{"formula": "Te3S", "sg": "#152", "xc": "r2SCAN+rVV10", "B_0 [GPa]": 23}
{"formula": "TlSb2O6", "sg": "#162", "xc": "r2SCAN+rVV10", "a-axis plasma energy ħω_p [eV]": 2.41, "intraband plasma frequency for b-axis polarisation [eV]": 2.41, "c-axis plasma frequency [eV]": 2.93, "largest principal plasma frequency [eV]": 2.93}
{"formula": "UW4C4", "sg": "I4/m", "case": "(110) surface", "xc": "r2SCAN", "E_surf [J m-2]": 2.47}
{"formula": "Co2Zn", "sg": "#139", "xc": "r2SCAN", "calculated band gap [eV]": 0.00}
{"formula": "CaNiO2", "sg": "R-3m", "xc": "r2SCAN+U", "ρ [g/cc]": 4.88, "energy relative to competing phases [meV per atom]": 57}
{"formula": "YZr2N3 (110)", "sg": "#139", "xc": "r2SCAN", "workfunction [eV]": 1.80}
{"formula": "HfTaC2", "sg": "#123", "xc": "r2SCAN", "v_F (rms) [10⁵ m/s]": 8.73, "a-axis plasma energy ħω_p [eV]": 6.44, "intraband plasma frequency for b-axis polarisation [eV]": 6.44, "c-axis plasma frequency [eV]": 6.97}
{"formula": "CdAs2", "sg": "Pna21", "case": "temperature: 300, mass of: Cd, mass: 200.6", "xc": "Boltzmann equation in PET-MAD, on a structure that the potential relaxed and DFT didn't, with Cd's mass set to 200.6", "relative coherence contribution to the lattice thermal conductivity at 300 K (BTE, machine-learned potential, mass of one element modified) [%]": 1.43, "4ph share of the total scattering rate of heat-carrying phonons at 300 K (phonon BTE with an ML potential, mass substitution on one element) [%]": 13.2, "κ-weighted median phonon MFP at 300 K with mass substitution on one element (Boltzmann transport, ML force field) [nm]": 153.7, "lattice thermal conductivity along the a axis at 300 K from the Boltzmann transport equation using a machine learning interatomic potential, with the mass of one element altered [W m⁻¹ K⁻¹]": 3.06, "lattice thermal conductivity along the b axis at 300 K from the Boltzmann transport equation using a machine-learning potential with the atomic mass of one element changed [W m⁻¹ K⁻¹]": 2.82, "MLIP-based κ_ph parallel to c at 300 K from the Peierls–Boltzmann equation, with one element assigned a different atomic mass [W m⁻¹ K⁻¹]": 3.42}
{"formula": "CsNaY3(O2)F9", "sg": "P1", "xc": "r2SCAN+rVV10", "magnetic moment per atom [Bohr magnetons per atom]": 0.00}
{"formula": "RbNi2GaO6", "sg": "#12", "xc": "r2SCAN+U", "calculated band gap [eV]": 1.90}
{"formula": "CsWReSiN6", "sg": "#88", "xc": "r2SCAN", "heat of formation [eV atom⁻¹]": -0.52}
{"formula": "MgTe5", "sg": "#5", "xc": "r2SCAN+rVV10", "calculated min. direct gap [eV]": 0.68}
{"formula": "GaGeCN", "sg": "R3m", "xc": "r2SCAN", "B_0 [GPa]": 191}
{"formula": "Os2NBr8", "sg": "#12", "xc": "r2SCAN, with a whole hole", "σ_abs at the first N K-edge XAS peak (FCH) [Mb]": 6.440, "position of the first N K-edge XANES peak (full core hole) [eV]": 398.5, "first inflection point of the N K-edge with a full core hole [eV]": 398.1, "position of the nitrogen K-edge absorption maximum in the full core-hole (FCH) approximation [eV]": 398.5}
{"formula": "Cu2TiO4", "sg": "#141", "xc": "r2SCAN+U", "mean atomic volume [Å^3/atom]": 11.2}
{"formula": "PmPt2B2C", "sg": "#139", "xc": "r2SCAN", "shear modulus of elasticity [GPa]": 89, "Young's modulus [GPa]": 235}
{"formula": "Ca12Se3F20", "sg": "#12", "xc": "at 0 K, the Pockels tensor", "maximum r_ij^S [pm/V]": 0.00, "maximum clamped n³r/ε (ε along the applied field) [pm/V]": 0.00, "constant-strain EO figure of merit n³r in the most favorable direction [pm/V]": 0.0}
{"formula": "La3YW4B16", "sg": "#6", "case": "temperature: 300", "xc": "Boltzmann equation in PET-MAD, on a structure that the potential relaxed and DFT didn't", "average κ_L at 300 K (MLIP, BTE) [W m⁻¹ K⁻¹]": 30.46, "κ_L along the highest-κ_L direction (BTE, MLIP, 300 K) [W m⁻¹ K⁻¹]": 36.56, "κ_L along the lowest-κ direction at 300 K (MLIP, BTE) [W m⁻¹ K⁻¹]": 25.14, "ratio of κ_L along the most conductive direction to that along the least conductive at 300 K (Boltzmann transport, ML interatomic potential)": 1.45, "average isotopically pure lattice thermal conductivity at 300 K (BTE, machine-learning potential) [W m⁻¹ K⁻¹]": 31.34, "average phonon linewidth as a percentage of frequency at 300 K from a BTE calculation with a machine learning potential (MLP) [%]": 0.47}
{"formula": "Cs4Sn2Br3Cl9", "sg": "#99", "case": "gap: G0W0", "xc": "the Bethe-Salpeter equation (on r2SCAN's bands, from G0W0's gap)", "calculated lowest dipole-allowed excitonic transition energy (using the G_0W_0 gap) [eV]": 4.02}
{"formula": "Mg2SbN", "sg": "#10", "xc": "r2SCAN, from the Fermi surface", "directionally averaged Drude plasma energy [eV]": 6.13}
{"formula": "Ba3LaTi4O12", "sg": "#229", "xc": "r2SCAN", "B_0 [GPa]": 187}
{"formula": "NiPSe (100)", "sg": "#60", "case": "non-spin-polarized", "xc": "r2SCAN+rVV10", "E_surf [J m-2]": 0.26}
{"formula": "wurtzite-derived Mg2SbN3 (010)", "sg": "#36", "xc": "r2SCAN", "E_surf [J m-2]": 1.53}
{"formula": "TiMo2C3", "sg": "#187", "xc": "phonons alone in r2SCAN, at 300 K", "r2SCAN electron mean free path at 300 K, including any spin-orbit correction [nm]": 13.8, "electron-phonon resistivity ρ_e-ph at T = 300 K [μΩ-cm]": 26.82}
{"formula": "Pb2TiO6", "sg": "#136", "xc": "r2SCAN+U", "B_0 [GPa]": 172}
{"formula": "Ti4Nb3Al", "sg": "#229", "xc": "r2SCAN", "ρ [g/cc]": 5.96, "energy relative to competing phases [meV per atom]": 82, "crystal binding energy relative to isolated atoms [eV atom⁻¹]": 5.25, "DOS at the Fermi level [per eV per atom]": 1.35}
{"formula": "Cu2In2TeS3", "sg": "#5", "xc": "r2SCAN+rVV10", "mean atomic volume [Å^3/atom]": 22.9}
{"formula": "Rb3NiO3", "sg": "#14", "xc": "r2SCAN+U", "ρ [g/cc]": 4.31, "energy relative to competing phases [meV per atom]": 16}
{"formula": "Ga2SeS", "sg": "P63mc", "case": "(10-17) surface", "xc": "r2SCAN+rVV10", "remark": "perhaps lowered by a distortion", "E_surf [J m-2]": 0.75}
{"formula": "BeGeB22As24", "sg": "#111", "xc": "r2SCAN+rVV10", "mean atomic volume [Å^3/atom]": 14.1}
{"formula": "SrLa3Te4", "sg": "#221", "xc": "r2SCAN", "heat of formation [eV atom⁻¹]": -1.86}
{"formula": "Ba2LaAuO4(O2)", "sg": "Pc", "xc": "r2SCAN, harmonic", "ω_max (r2SCAN) [cm⁻¹]": 956, "lowest r2SCAN phonon frequency at zone-boundary points q = G/2 (negative if imaginary) [cm⁻¹]": 27, "ω_upper/ω_lower of the lowest phonon gap (r2SCAN, 1 if none)": 1.33, "square root of the one-axis MSD of gold atoms at 0 K calculated with the r²SCAN functional [angstrom]": 0.031, "r2SCAN Au-projected mean phonon frequency ⟨ω⟩ [cm⁻¹]": 144, "gold mean force constant ⟨F⟩ calculated with r2SCAN [N/m]": 439}